Calculated properties

| Crystal | Space group | Case | Theory | Remark | Formation energy [eV] |
|---|---|---|---|---|---|
| In3Ga4P4As3 | R3m | neutral In vacancy (next to 3 As and 1 P), 42-atom cell, from the pure elements | r2SCAN+rVV10 | - | 3.03 |
| tetragonal Zn$_3$Hf$_5$ | P4/mmm, No. 123 | point defect Va$_\text{Zn}^{0}$ (8-fold site), 32-atom supercell, Hf-rich conditions | PET-OMAD-S (machine-learned potential) | - | 1.06 |
| orthorhombic ZnBeS$_2$ | Pna2$_1$, No. 33 | point defect Cu$_\text{i}^{0}$, supercell size: 32 atoms, reference: pure elements | WC | doubtful: it includes the strain energy of another functional's geometry | 3.28 |
| monoclinic OsClBr$_3$ | Cc, No. 9 | point defect Cl$_\text{Br}^{0}$ (site 2 of 3), supercell size: 30 atoms, reference: pure elements | rVV10 | - | -0.20 |
| cubic SnCu$_6$O$_8$ | Fm-3m, No. 225 | point defect Sn$_\text{i}^{0}$, supercell size: 30 atoms, reference: pure elements | hybrid DFT (HSE06) | doubtful: it includes the strain energy of another functional's geometry | 1.98 |
| LaFeO3 | Imma | neutral Fe-on-La antisite, 40-atom cell, from the pure elements | r2SCAN+rVV10 | doubtful: it includes the strain energy of another functional's geometry | 7.77 |
| monoclinic ZnCuF$_5$ | C2/c, No. 15 | point defect Va$_\text{Zn}^{0}$, supercell size: 28 atoms, reference: pure elements | DFT (r2SCAN) | not the ground state | 8.75 |
| monoclinic ZnSnMg$_2$O$_4$ | Pm, No. 6 | point defect Sn$_\text{Mg}^{0}$ (site 1 of 2), supercell size: 32 atoms, reference: pure elements | DFT-PBEsol | - | 3.51 |
| rhombohedral Cu$_3$IrMg$_2$ | R-3m, No. 166 | point defect Va$_\text{Cu}^{0}$, supercell size: 24 atoms, reference: pure elements | vdW-DF2 | doubtful: it includes the strain energy of another functional's geometry | 0.27 |
| rhombohedral TaTi$_3$C$_2$N$_2$ | R-3m, No. 166 | point defect Va$_\text{Ta}^{0}$, supercell size: 32 atoms, reference: pure elements | r2SCAN+SOC | - | 5.42 |
| monoclinic Ti$_7$CN$_6$ | C2/m, No. 12 | point defect Va$_\text{Ti}^{0}$ (site 4 of 4), supercell size: 42 atoms, reference: pure elements | MACE-MPA-0 (machine-learned potential) | - | 3.65 |
| rhombohedral Ta$_2$NbV$_2$C$_5$ | R3m, No. 160 | point defect Va$_\text{V}^{0}$ (site 1 of 2), supercell size: 40 atoms, reference: pure elements | DFT (r2SCAN) | - | 4.73 |
| monoclinic Zr$_2$Te | C2/m, No. 12 | point defect Va$_\text{Te}^{0}$ (site 2 of 2), 36-atom supercell, Zr-rich conditions | MACE-MPA-0 (machine-learned potential) | - | 1.47 |
| tetragonal Cu$_2$Rh$_4$Sc$_2$B | I4/mmm, No. 139 | point defect Sc$_\text{Rh}^{0}$, supercell size: 36 atoms, reference: pure elements | DFT-PBEsol | - | 1.20 |
| orthorhombic Al$_2$In$_2$NAs$_3$ | Amm2, No. 38 | point defect As$_\text{N}^{0}$, supercell size: 32 atoms, reference: pure elements | PET-MAD-S 1.6 (machine-learned potential) | - | -0.82 |
| triclinic Zr$_4$ScN | P-1, No. 2 | point defect Zr$_\text{i}^{0}$, supercell size: 36 atoms, reference: pure elements | DFT (r2SCAN) | - | 2.69 |
| LiMnPO4 | Cmcm | neutral O vacancy (3-fold site), 28-atom cell, from the pure elements | vdW-DF2 | not the ground state; doubtful: it includes the strain energy of another functional's geometry | 4.22 |
| monoclinic Sn$_2$ZrHf$_2$S$_{10}$ | Cm, No. 8 | point defect Zr$_\text{Sn}^{0}$ (site 2 of 2), supercell size: 30 atoms, reference: pure elements | SevenNet-0+D3(BJ) (machine-learned potential) | - | -3.18 |
| In4Al2N3P3 | Cm | neutral N vacancy (2-fold site), 36-atom cell, from the pure elements | DFT-PBEsol | - | 2.25 |
| Ba2In5Ga3 | P-4m2 | neutral Ga interstitial, 30-atom cell, from the pure elements | DFT-PBEsol | - | 1.58 |
| rhombohedral NbSrO$_3$ | R-3c, No. 167 | point defect Va$_\text{Sr}^{0}$, supercell size: 40 atoms, reference: pure elements | MACE-MPA-0 (machine-learned potential) | - | 2.23 |
| tetragonal Cu$_3$AgSr$_2$P$_4$ | P-4m2, No. 115 | point defect Cu$_\text{P}^{0}$ (site 1 of 3), supercell size: 30 atoms, reference: pure elements | DFT (r2SCAN) | - | 0.31 |
| W2MoVSe8 | Pmm2 | neutral W vacancy (site 1 of 2), 24-atom cell, from the pure elements | DFT (r2SCAN) | doubtful: it includes the strain energy of another functional's geometry | 4.93 |
| K3NiO2 | P42/mnm | neutral O interstitial, 24-atom cell, from the pure elements | DFT (r2SCAN) | - | -2.16 |